Q: What does LC-ωPBE-D3(BJ)/SMD//B3LYP-D4 give for the NH3-assisted W-O hydrolysis step in aqueous etching of WO3 (modeled by the WO2(OH)-OWO2OH cluster) (hydrolysis reaction, 3 additional explicit waters, etchant concentration 1 mol/L) (remark: this method missed its lab check; the change with temperature is unreliable; the metal has fewer neighbors than in many solids, so may react far more easily than its film; the metal may hold too few waters; ωB97M-V's barriers on metals are below measured ones; forms with a further bridge, which can be much lower, were left out)?
A: The per-bond log10 TST rate (rate in s⁻¹) for 1 M etchant at T = 80 °C is 5.1.

Q: What does DD-RSH-CAM give for B on In's site in bixbyite In2O3 [Ia-3] (on the 24d site with 6 O neighbours at a mean 2.19 Å)?
A: The r_min(B–O), charge state q = +4 is 1.37 angstrom, the magnitude of the B displacement from its lattice site for defect charge +4 is 1.12 angstrom, the r_min(B–O), charge state q = +3 is 1.44 angstrom, the magnitude of the B displacement from its lattice site for defect charge +3 is 0.87 angstrom, the r_min(B–O), charge state q = +2 is 1.44 angstrom and the magnitude of the B displacement from its lattice site for defect charge +2 is 0.89 angstrom.

Task: estimate the HSE06 on r2SCAN geometries result for an In atom (neighbours O at 2.12, 2.12, 2.18 and 2.30 Å; nearest metal Zn at 3.00 Å; 2.17 Å from the defect) with the most spin in its sphere at an O vacancy (charge +1; the missing O was bonded to 1 In and 3 Zn; nearest metals In at 2.2 Å, Zn at 2.4 Å, Zn at 2.5 Å, Zn at 2.6 Å and Zn at 3.3 Å) in amorphous indium-zinc oxide (1:2 In:Zn) (remark: a learned potential made the glass; the structure isn't a minimum in HSE06; it may ionize in a larger cell; this form is never the stable one in HSE06).
Answer: site-projected s spin magnetisation (PAW sphere) 0.140 electrons, p-projected spin density integrated over the atomic PAW sphere 0.079 electrons and on-site d spin population (PAW sphere) 0.005 electrons

Q: What does r2SCAN-D4//ωB97X-D3(BJ) give for the gas-phase dissociative ionization e⁻ + Co(acac)3 → Co(acac)2 + acac⁺ (rearranged) + 2 e⁻ (acac: acetylacetonato) (remark: not checked against measurements)?
A: The thermochemical threshold at 0 K is 11.00 eV.

Task: estimate the HSE06 on r2SCAN geometries result for a Ga atom (neighbours O at 1.78, 1.81 and 1.83 Å; nearest metal Zn at 3.01 Å; 1.86 Å from the defect) at an O vacancy (charge +1; the missing O was bonded to 3 Ga; nearest metals Ga at 1.6 Å, Ga at 1.9 Å, Ga at 2.2 Å, Zn at 3.4 Å and Ga at 3.5 Å) in amorphous gallium-zinc oxide (2:1 Ga:Zn) (remark: not checked against measurements; a learned potential made the glass; this method's Ga and In couplings were 30 to 70% too small in two measured radicals; the isotropic part lacks core polarization; this form is never the stable one in HSE06).
Answer: A_iso(⁶⁹Ga) 236 MHz, principal ⁶⁹Ga hyperfine coupling constant of smallest magnitude 206 MHz, ⁶⁹Ga hyperfine tensor eigenvalue of second-largest magnitude 207 MHz and ⁶⁹Ga hyperfine principal value (largest in magnitude) 297 MHz

Q: What does RPBE on rescaled rev-vdW-DF2 geometries give for a single Ru-for-Ni substitution (site depth 4.4 Å) in Ni-terminated δ-Ni2Si(100) (b < a < c setting) (remark: the same calculation in rev-vdW-DF2 missed its lab check on pure metals; the clean slab may be magnetic)?
A: The E_sub (Ru from Ru(s), Ni to FM Ni(s)) is 0.19 eV.

Q: What does HSE06-D3(BJ)//r2SCAN+rVV10 give for the reaction N2(g) → N2* (addition to dangling bonds; one N atom bonds to each site) at an atom of a step's edge and a top atom bonded to it (bare Si and bare C) on otherwise H-covered 4H-SiC(000-1) with bilayer steps (2.62 nm² cell) (remark: r2SCAN+rVV10 missed its lab check on barriers)?
A: The activation energy with respect to the adsorbed reactant is 1.25 eV, the transition state energy with respect to the isolated reactants is 1.04 eV, the reverse reaction barrier is 0.21 eV and the overall energy barrier (largest rise from any state to a later one) is 1.25 eV.

Q: What does harmonic transition-state theory on r2SCAN+rVV10//rev-vdW-DF2 give for the reaction Mo((CH3)3CN)2(N(CH3)2)2(NH2)* → Mo((CH3)3CN)2(HN(CH3)2)(N(CH3)2)(NH)* on Mo/N-terminated β-Mo2N(001) (remark: the same calculation in rev-vdW-DF2 missed its lab check on barriers; the program warned about an electronic state; a much lower path may exist)?
A: The 200 °C forward rate constant, log10(k/s⁻¹) is -9.9, the 300 °C forward rate constant, log10(k/s⁻¹) is -5.6, the 400 °C forward rate constant, log10(k/s⁻¹) is -2.6 and the common logarithm of the rate constant of the back reaction in s⁻¹ at 300 °C is -4.2.

Task: estimate the rev-vdW-DF2 result for an ordered monolayer of the phosphonic acid C8H19O3P (R-PO(OH)2 → RPO3* + H2, R = octyl) on unmodified TiN (100) surface (coverage 4.48 molecules nm⁻², 2 per surface cell) (remark: not checked against measurements).
Answer: per-molecule reaction energy ΔEr (from the uncoated surface and gaseous reactant, ΔEr < 0 favorable) -3.15 eV, monolayer formation energy per unit area from the uncoated surface and the gas (negative if favourable) -14.1 eV/nm² and Φ_bare 3.19 eV

Q: What does HSE06+rVV10 on r2SCAN+rVV10 geometries give for K adatom on a free-standing 1H-WSe2 monolayer with two neighbouring V_Se2 column vacancies, top and bottom Se missing in each (remark: the same calculation in r2SCAN+rVV10 missed its lab check)?
A: The E_ads at the most favorable site, referenced to the isolated atom, positive for binding is 2.79 eV, the energy at the top of the pass-through barrier, relative to the atom far from the sheet is -0.87 eV, the ΔE_min (ref. adatom on pristine sheet) is -1.64 eV and the energy at the through-sheet saddle point with respect to an adatom on the defect-free sheet is 0.27 eV.

Q: What does DFT-HSE06 give for an O vacancy capturing one H in amorphous In-Ga-O (In:Ga = 1:2) (average over sites, Fermi energy at the conduction band bottom, with respect to ½O2 and ½H2) (remark: a learned potential made the glass; not checked against measurements; some of its traps are shallow in r2SCAN, and may ionise in a larger cell)?
A: The ΔEf (charge -1) is 4.52 eV.

Task: estimate the LDA on PBEsol geometries result for randomly distributed Rh_Al substitutional defects in Al1 Rh1 [#221] (2.8 defects per 100 lattice sites, i.e. 6% of the Al sublattice).
Answer: Fermi-level DOS per atom 0.30 states/(eV atom)

Task: estimate the r2SCAN+rVV10 result for a ferroelectric Pca2_1 HfO2(001) film sandwiched between Au(111) electrodes under short-circuit conditions (tFE = 8 cation layers, Au (fcc) strained to the FE, abrupt interfaces, single domain, P referenced to Fm-3m fluorite) (remark: not checked against measurements).
Answer: avg. out-of-plane polar cation–anion offset (bulk) 0.29 angstrom

Task: estimate the r2SCAN on r2SCAN+rVV10 geometries result for a Si atom (bonded to 2 H and I, and to N of the surface) of intact adsorbed SiH2I2 on a-Si3N4 with 4.3 NH2/nm² and 4.3 NH/nm² (coverage 0.86 × 10¹⁴ cm⁻²) (remark: one small patch, and a learned potential made the glass; the surface is metastable, as it has a lower form; partly dissociated, with a bond stretched by over 18%).
Answer: Bader atomic charge q(Si) in the electronic ground state 2.49 e, Bader charge on Si in the core-hole state, including the charge of the hole 1.50 e and Bader electrons gained by the adsorbate upon core-hole creation (overestimates the charge transfer) 0.32

Q: What does r2SCAN+rVV10 give for the reaction MoO2Cl2 → MoO2Cl* + Cl* at a full inhibitor layer of ethanol (bound by EtOH → C2H5O* + ½ H2; 4.7 per nm²), less one molecule per cell, on bare copper(111) (1.48 nm² of surface per supercell) (remark: not checked against measurements; the inhibitors move aside, over an unknown barrier)?
A: The TS energy relative to separated reactants is -1.66 eV, the energy barrier with respect to the adsorbed state is 0.22 eV, the ΔE‡ shift of the TS level by the inhibitor (inhibited − uninhibited, best site on each) is -0.29 eV and the reaction energy before product desorption, relative to the separated reactants is -1.96 eV.

Q: What does transition-state theory on r2SCAN+rVV10 give for the reaction O-H* + Ru(dmbd)(CO)3 → O-Ru(CO)3(dmbd·H)* (Ru(dmbd)(CO)3 = tricarbonyl(2,3-dimethylbutadiene)ruthenium) on amorphous TiO2 with 4.1 OH per nm² (1.46 nm² cell, gas at 10 Pa) (remark: this method missed its lab check on sticking probabilities; a lower path may exist; one patch of a glass that a learned potential made)?
A: The Arrhenius activation energy Ea with the adsorbed state as initial state, T = 250 °C is 0.76 eV, the log10 of the attempt frequency for reaction from the adsorbed state in s⁻¹ at 250 °C is 12.6, the decadic logarithm of the rate coefficient in s⁻¹ for reaction out of the adsorbed state at 250 °C is 5.3, the log10(k_−1/s⁻¹) for the reverse step at 250 °C is 9.1 and the log10 of the forward turnover frequency in s⁻¹ at 250 °C, neglecting the reverse reaction is -0.1.

Task: estimate the rev-vdW-DF2 result for H loss from Ta(NH3)F2* to give Ta(NH2)F2* and H* on the N-terminated (10-11) facet of epsilon-TaN.
Answer: nitrogen-hydrogen distance in the activated complex (bond being broken) 1.36 angstrom, abs(ν_imag) at the TS, rigid slab 1349 cm^-1, net Bader charge on the adsorbate in the activated complex 0.51 e and ΔZPE‡ (forward) -0.16 eV

Q: What does HSE06 ΔSCF on r2SCAN+rVV10 geometries give for an I atom (bonded to Si, and to Al of the surface) of intact adsorbed SiH2I2 on pristine (0001) facet of α-phase Al2O3 (coverage 0.73 × 10¹⁴ cm⁻²) (remark: its lab check passed, but had no case like this; at best metastable, as a reacted form is lower)?
A: The I 3d5/2 BE (vs. E_vac of the adsorbate-free surface, one-point calibration to experiment) is 625.61 eV.

Q: What does PW6B95-D3(BJ)//ωB97X-D3(BJ) give for the gas-phase protolysis Ga(C2H5)3 + HCOOH → Ga(C2H5)2(HCOO) + C2H6 (remark: the same calculation in ωB97M-V missed its lab check on activation energies)?
A: The activation enthalpy at 298 K relative to the separated reactants on the singlet surface is -31.4 kJ/mol.

Task: estimate the DFT-PBEsol result for Al [#225] ((110)[001] shear loading, all other σij = 0) (remark: not checked against measurements; in r2SCAN an instability sets in before the peak).
Answer: engineering shear strain at peak shear stress 31.5 %

Task: estimate the DFT-r2SCAN result for Si replacing Ti at the coherent interface between C54-TiSi2(001) and O-terminated α-quartz SiO2(0001) (substituting on the most compressed Ti site, one antisite atom per 0.59 nm², matched at 1:1 surface cells, rotated by 0.1°, SiO2 strained by -2.9% and -3.4%, with a the shortest axis and c the longest) (remark: not checked against measurements; an idealized interface, with no sites tried inside the SiO2; the antisite atom relaxes over 1 Å off that site).
Answer: segregation energy relative to a substitutional site in bulk TiSi2 (negative = favorable segregation) -3.47 eV

Q: What does scalar-relativistic ωB97M-V give for a single gas-phase pair of neutral Ti and Ta atoms (lowest-energy spin-unrestricted solution found) (remark: unlike r2SCAN's)?
A: The number of spin-up minus spin-down electrons with the atoms 1.5 Å apart is 3, the number of spin-up minus spin-down electrons with the atoms 1.6 Å apart is 3 and the number of spin-up minus spin-down electrons with the atoms 2 Å apart is 1.

Q: What does r2SCAN+rVV10 with PBEsol's Born charges and ε∞ give for a (100) superlattice of rutile TiO2 and HfO2 (2 and 2 cation planes in turn, stress-free, space group Pc, the ideal rutile cell's axes, single domain at 0 K and fixed strain) (remark: this method missed its lab check; the cell is polar, so this may be a frozen ferroelectric's response; undoped rutile TiO2 comes out much too soft)?
A: The average static dielectric constant is 38.5, the cross-plane static dielectric constant κ is 36.5, the static dielectric constant along a is 36.5, the zero-frequency dielectric constant for E ∥ b is 41.7 and the c-axis static κ is 37.2.

Task: estimate the optB88-vdW//rev-vdW-DF2 result for an adlayer of ZrCp on Si-terminated ZrSi2(021) (axes c < a < b) (slab area 1.53 × 10⁻¹⁴ cm² per cell) (remark: not checked against measurements; at best metastable in rev-vdW-DF2; a forced packing, past saturation).
Answer: mean energy of formation per adsorbate from Zr(s), CH4(g) and H2(g) at 6.6 per nm² 5.00 eV

Task: estimate the scalar-relativistic PBE0 result for a single gas-phase pair of neutral Mn and Zr atoms (lowest state found, E(AB) − E(A) − E(B)) (remark: not checked against measurements).
Answer: potential energy of interaction with the atoms 1.2 Å apart 32.15 eV, potential energy of interaction with the atoms 1.3 Å apart 17.65 eV, potential energy of interaction with the atoms 1.4 Å apart 9.131 eV, potential energy of interaction with the atoms 1.5 Å apart 4.433 eV, potential energy of interaction with the atoms 1.6 Å apart 2.117 eV and potential energy of interaction with the atoms 1.8 Å apart -0.168 eV

Task: estimate the DFT-HSE06 result for a Ge dangling bond (backed by two Ge and one O) near the interface of GeO2 on Ge(001) (0.9 Å into the Ge from interface 1, total charge +1, reaction: Ge-H + H in a bond of the channel → bare Ge + H2) (remark: one path at one site in one model; not checked against measurements).
Answer: energy difference between final and initial states, E_f − Ei 0.05 eV

Q: What does r2SCAN on r2SCAN+rVV10 geometries give for a C atom (in CO; bonded to O, and to Ru of the surface) of reacted CoCp(CO)2 (split into C6H5CoO (on Ru) and CO (on Ru)) on clean (0001) surface of ruthenium (coverage 0.99 × 10¹⁴ cm⁻²) (remark: other products may be lower)?
A: The Bader atomic charge q(C) in the electronic ground state is 0.87 e, the Bader charge on C in the core-hole state, including the charge of the hole is 0.21 e and the Bader electrons gained by the adsorbate upon core-hole creation (overestimates the charge transfer) is 1.12.

Task: estimate the r2SCAN-D4/SMD//B3LYP-D4 result for the aqueous cleavage of the Si-O bond of Si(OH)3-OSi(OH)3 (a cluster model of SiO2) by HF with acetic acid (3 further explicit waters, etchant at 1 mol/L, its parts already together, an alternative to the lowest path found, associative path) (remark: this method missed its lab check).
Answer: largest free energy barrier at 25 °C measured from the reactants or any preceding minimum 39.0 kJ/mol

Task: estimate the HSE06 (partly with r2SCAN force constants) + T-matrix and Boltzmann transport result for a selenium-on-nitrogen substitution in wurtzite GaN [#186] (defect charge +1, conc. 1E20 cm-3, w/o free-carrier scattering, directional avg.) (remark: the same calculation in r2SCAN missed its lab check on dopants that give free carriers).
Answer: κ_lat at room temperature with the defects modeled as pure mass disorder 166 W m-1 K-1

Q: What does r2SCAN+rVV10 give for the reaction Si-O + HCl → Si-Cl + H-O of one molecule with one Si-O bond in organosilicate glass (SiCOH) with CH2 as a quarter of its bridges (modelled as Si32C16O48H32) (at one 1.63 Å bond picked for a low transition state, with the attacked Si bonded to 3 O and 1 C, and the leaving O to 2 Si at an angle of 130° to the bond, in the product) (remark: the glass is a bond-switching model; the attacked bond doesn't fully break)?
A: The net Bader charge of the silicon atom under attack is 3.07 e, the Bader effective charge of the departing O atom is -1.53 e, the Bader charge on the Cl atom of the molecule is -0.76 e and the atoms-in-molecules (AIM) net charge of the transferred hydrogen is 0.67 e.

Q: What does DFT-r2SCAN give for an O atom (bonded to 2 In and 2 Zn; 2.93 Å from the defect) at an O vacancy (charge 0; the missing O was bonded to 4 In; nearest metals In at 2.1 Å, In at 2.2 Å, In at 2.6 Å, In at 2.7 Å and Zn at 3.3 Å) in amorphous indium-zinc oxide (5:1 In:Zn) (remark: such values missed their lab check; a learned potential made the glass; the structure isn't a minimum in HSE06)?
A: The oxygen-17 quadrupolar coupling C_Q is 1.79 MHz and the η (EFG) is 0.57.

Q: What does r2SCAN+rVV10 give for perovskite SrTiO3 with 2 substitutional Na_Sr and 1 V_O in 4 formula units (most stable ordering identified (Cm), optimized at zero stress) (remark: not checked against measurements)?
A: The max. O displacement from ideal site is 0.75 angstrom.